Computed values

Calculations on rhombohedral KLaS₂ (No. 166) with DFT (PBEsol) yield a hole eff. mass (directional harmonic avg.) of 0.765 m_e, a modulus of rigidity (Hill average) of 23.81 GPa, an isotropic Young's modulus in the Voigt–Reuss–Hill (VRH) scheme of 59.68 GPa, an elastic stiffness c11 of 84.45 GPa and an elastic stiffness c12 of 26.05 GPa.
Calculations on BaSr2ZnSb2O (I4mm) with DFT (r2SCAN) yield a V/N of 32.1 Å³ per atom.
Calculations on Fe2Co2Pd3 (R3m) with HSEsol yield a density of states within about 0.2 eV of the Fermi energy of 0.412 states/eV per atom, a spin polarisation in the vicinity of the Fermi level of -45.42 % and a largest on-site spin moment of 3.372 μ_B.
Calculations on KLi2Pb2Cl8 (P-1) with PET-MAD-S 1.6 (machine-learned potential) yield a V/N of 29.8 Å³ per atom.
With rev-vdW-DF2, we obtain for monoclinic Mg₂Ta₂O₇ (No. 12) a hole eff. mass (directional harmonic avg.) of 1.587 m_e.
With MACE-MPA-0 (machine-learned potential), we obtain for tetragonal FePtNiCu (No. 119) a softest optical mode frequency at q = 0 (negative if unstable) of 141.7 cm-1.
With hybrid DFT (HSE06), we obtain for Sn4HgSe5 (I4/mmm) (remark: doubtful: it includes the strain energy of another functional's geometry) a ΔH_f of -0.34 eV atom⁻¹.
With PBEsol+SOC, we obtain for MoPO5 (C2/c) a largest on-site spin moment of 0.847 μ_B and a maximum magnitude of the site-projected orbital moment of 0.052 μ_B.
With hybrid DFT (HSE06), we obtain for orthorhombic ScGaGe (No. 63) a calculated energy band gap of 0.00 eV.
With hybrid DFT (HSE06), we obtain for rhombohedral CSi₅ (No. 155) a ΔH_f of 0.26 eV atom⁻¹.
With DFT (r2SCAN), we obtain for orthorhombic LaNi₂In (No. 51) a calculated energy band gap of 0.00 eV.
With MACE-MPA-0 (machine-learned potential), we obtain for rhombohedral ordered Mg₀.₅Hg₀.₂₅Zn₀.₂₅S (No. 160) a V/N of 23.4 Å³ per atom.
Calculations on tetragonal ordered Si₀.₅Ge₀.₅S₂ (No. 82) (-3% (100) biaxial strain, out-of-plane dimension fixed) with MS1 yield a CBM effective mass of 0.85 m_e.
With DFT (r2SCAN), we obtain for Ag4Cl2IBr (Ama2) a ΔH_f of -0.51 eV atom⁻¹.
Calculations on orthorhombic BaCuZn₂ (No. 63) (+1.5% uniaxial deformation along [100]) with DFT (r2SCAN) yield a maximum first-shell Zn–neighbour separation r_max of 2.735 Å and an avg. transverse strain ε_T of -0.559 %.
With hybrid DFT (HSE06), we obtain for orthorhombic HfVAl₂N₂ (No. 38) a V/N of 12.3 Å³ per atom.
With hybrid DFT (HSE06), we obtain for tetragonal Ag₃LaZr₂ (No. 123) (remark: doubtful: it includes the strain energy of another functional's geometry) a ΔH_f of 0.00 eV atom⁻¹.
Calculations on trigonal BaAl₂Sn₂O₈ (No. 147) with SevenNet-l3i5 (machine-learned potential) yield a softest optical mode frequency at q = 0 (negative if unstable) of 57.46 cm-1.
Calculations on K4Te3Se (Pm) with DFT (LDA) (remark: doubtful: it includes the strain energy of another functional's geometry) yield a ΔH_f of -0.85 eV atom⁻¹.
Calculations on hexagonal LuHgPb (No. 194) with HISS yield a calculated energy band gap of 0.00 eV.
Calculations on orthorhombic SrLi₂Pd (No. 63) with PET-OMat-S (machine-learned potential) yield a modulus of rigidity (Hill average) of 15.57 GPa, an isotropic Young's modulus in the Voigt–Reuss–Hill (VRH) scheme of 39.03 GPa, a Poisson's ratio (Voigt–Reuss–Hill average) of 0.254, a longitudinal wave velocity of the polycrystalline aggregate of 3.615 km s⁻¹, a S-wave velocity of the polycrystalline material of 2.077 km s⁻¹ and a Debye temperature Θ_D from the average sound velocity of 238.4 K.
Calculations on orthorhombic C₆H₆O₇ (No. 19) (under 2 GPa pressure) with TASK yield a hole eff. mass (directional harmonic avg.) of 8.381 m_e.
Calculations on AlGa4NP4 (P1) (-2.4% biaxial strain in the (001) plane, other dimensions held) with DFT (PBEsol) yield a CBM effective mass of 0.33 m_e.
Calculations on trigonal In₄NSb₃ (No. 156) with DFT (r2SCAN) (remark: doubtful: the cell is unstable against strain in DFT) yield an elastic stiffness c11 of 23.05 GPa, an elastic stiffness c12 of 80.69 GPa, an elastic stiffness c13 of 33.31 GPa, an elastic stiffness c33 of 99.01 GPa and an elastic stiffness c44 of 16.98 GPa.